crystal  space group  system  method  remark  result
a-HfO$_{2}$ with a surface OH coverage of 6.7 per nm²  -  pyridine adsorbed, surface cell area 1.19 nm², p = 10 Pa  transition-state theory on r2SCAN+rVV10  not checked against measurements; one patch of a glass that a learned potential made  log10 of the equilibrium fractional coverage by the intact molecule at 250 °C, ignoring reactions -0.7
TaSi$_{2}$ (tantalum disilicide)  P6$_{2}$22  Na replacing Ta  r²SCAN  not checked against measurements  E$_{sol}$(Na), μ_Na = E$_{bulk}$(Na), μ_Ta = E$_{bulk}$(Ta) 3.94 eV
gas-phase reaction Te(NiPr2)2 → TeH(NiPr2) + iPrN=CMe2  -  -  PBE0-D3(BJ)  not checked against measurements  ΔH_298K for the reaction 47.7 kJ mol⁻¹; reaction entropy at a temperature of 298 K and a pressure of 1 bar 209 J/(mol K)
zinc blende SiGe  -  Ag replacing Si, ordered phase of the alloy, minimum-energy defect configuration at each q  HSE  the spin is unsure; not checked against measurements  E(0/-1) - E$_{VBM}$ 0.50 eV; pressure dependence of the (0/-1) level above E$_{V}$, d(E$_{T}$ − E$_{V}$)/dP -2 meV/GPa; shift per unit pressure of the (0/-1) trap depth measured from the conduction band edge, E$_{C}$ − E$_{T}$ -16 meV/GPa
the gas-phase dissociative electron attachment e⁻ + SiH3Br → SiH2Br⁻ + H  -  -  r2SCAN-D4//ωB97X-D3(BJ)  not checked against measurements  E$_{th}$ (thermochemical, 0 K) 1.83 eV
clean AlN(10$\bar{1}$0)  -  intact adsorbed AlMe3, adsorbed at a surface density of 1.08 × 10¹⁴ per cm²  r2SCAN on r2SCAN+rVV10 geometries  at best metastable, as a reacted form is lower  vacuum level with the adsorbate relative to that of the adsorbate-free surface 0.20 eV
monoclinic zirconium dioxide  P2$_{1}$/c  Co replacing Zr, net spin moment: 4 μB for charge -1, 3 μB for charge -2  DD-r2SCAN  the host also self-traps holes; such barriers missed their lab check, and real ones can be far lower  Marcus barrier for hole capture in charge state -2 0.47 eV
MoF* on F-precovered Mo(321), 5.4 F nm⁻²  -  cell cross-section 1.11 nm^2  rev-vdW-DF2  the layer rearranges into a higher form than its reference, and a lower one may exist  net QTAIM charge on the adsorbate -0.12 e; adsorption-induced work function shift Δφ 0.24 eV; highest harmonic vibrational frequency of the adsorbate 626 cm-1
the gas-phase dissociation Zn(OEt) → Zn + OEt  -  -  PBE0-D3(BJ)//ωB97X-D3(BJ)  not checked against measurements; a structure keeps a stray imaginary mode  bond strength (BDE, 0 K) 1.08 eV
gas-phase dissociative electron attachment e⁻ + Mo(O)EtCl → MoEtCl + O⁻  -  -  B2GP-PLYP-D3(BJ)//ωB97X-D3(BJ)  not checked against measurements; a ground state's spin is unsure  E$_{th}$ (thermochemical, 0 K) 5.23 eV
a-InGaZnO (In:Ga:Zn = 2:1:2)  -  O atom (neighbours Zn at 2.01 Å (which has 4 O), Zn at 2.03 Å (4 O), In at 2.14 Å (5 O), In at 2.31 Å (4 O); 2.43 Å from the defect) at an O vacancy (charge 0; the missing O was bonded to 3 In and 1 Ga; nearest metals Ga at 1.6 Å, In at 1.9 Å, In at 2.4 Å, In at 2.4 Å and Ga at 3.5 Å)  HSE06 ΔSCF on r2SCAN geometries  not checked against measurements; a learned potential made the glass  oxygen 1s core-level binding energy minus its mean value in the film without defects -0.05 eV
H$_{3}$PO$_{4}$-mediated Si–O bond hydrolysis in Si(OSiH$_{3}$)$_{3}$–OSiH$_{3}$ (SiO$_{2}$ cluster model) in water  -  adduct-free direct pathway, 1 M etchant, 3 added explicit waters  r2SCAN-D4/SMD//B3LYP-D4  this method missed its lab check  activation free energy at 25 °C (largest rise from the reactants or any earlier minimum) 83.0 kJ mol⁻¹; decadic logarithm of the Eyring–Polanyi rate per bond in s⁻¹ at 25 °C with etchant at 1 mol dm⁻³ -1.7
OH-terminated hexagonal La$_{2}$O$_{3}$(0001) at a coverage of 10.0 OH nm⁻²  -  inhibitor layer of butanethiol (bound by BuSH + OH* → C4H9S* + H2O), simulation cell cross-section 1.20 nm²  ωB97M-V//r2SCAN+rVV10  r2SCAN+rVV10 missed its lab check on layers' densities and losses; the slab has a lower form  stepwise reaction energy per added molecule for a coverage increase from 5 to 5.8 molecules/nm² 0.00 eV; stepwise reaction energy per added molecule for a coverage increase from 5.8 to 6.7 molecules/nm² 0.96 eV
aluminum-doped HfO$_{2}$, monoclinic P21/c polymorph, 6.25% cation-site substitution, 1.56% of O sites vacant as compensation  -  ε$_{xx}$ = ε$_{yy}$ = 0% referred to the polar phase's (111) plane, this phase's own lowest-energy orientation, one SQS realization, Hf$_{30}$Al$_{2}$O$_{63}$  GGA-PBEsol  not checked against measurements; the monoclinic phase is strongly distorted  smallest of the three pseudocubic lattice parameters 5.027 Å; intermediate axis length of the pseudocubic unit cell 5.142 Å; largest pseudocubic lattice parameter 5.374 Å
Mg-Zr co-doped wurtzite GaN with 4.17% Mg and 4.17% Zr on the cation sites  -  zero stress, one Ga$_{44}$Mg$_{2}$Zr$_{2}$N$_{48}$ SQS supercell, coherent switching path through the planar layered-hexagonal structure  r2SCAN+rVV10  this method missed its lab check; real films switch at far lower fields  E$_{c}$ (intrinsic, max. path slope, forward) 36.1 MV/cm; homogeneous-switching coercive field from the path's steepest slope, backward 35.2 MV/cm
clean TiN(100)  -  reaction [C4H9O3P]H* + MoF6 → [C4H9O3P]MoF5* + HF at a full inhibitor layer of butylphosphonic acid (bound by BuPO3H2 → PC4H10O3* + ½ H2; 5.6 per nm²), surface cell area 1.78 nm², p = 10 Pa  transition-state theory on r2SCAN+rVV10  not checked against measurements; from a constrained structure, not a true saddle; its electronic state is in doubt; with estimated vibrations  log10 of the reaction probability per surface collision at 400 °C -25.3